Crystal	Symmetry	Case	Functional	Closest N-Cu contact [Å]
Cu	Fm3̄m	substitutional-interstitial Si-N pair (Si on the Cu site), pair at 1.73 Å in a cell of 108 lattice sites, no bridging host atoms, 5 Cu in the first shell of N	r2SCAN	1.96